PBEsol on HSE06 geometries predicts that C on O's site next to C on O's site in HfO2 in Pca21 (charge -1, spin 1/2, on the O site with 4 Hf at a mean 2.18 Å and the O site with 4 Hf at a mean 2.18 Å, about C1 symmetry, nucleus: Hf with 6 O at 2.05 to 2.42 Å and 1 C at 2.52 Å, 2.52 Å from the atom with the most spin) (remark: the electron may be partly the host's own) has a net spin on the atom (in its Voronoi cell) of 0.054 electrons.